Within optB88-vdW, MoCo (Pmma) is found to have a computed energy band gap of 0.00 eV.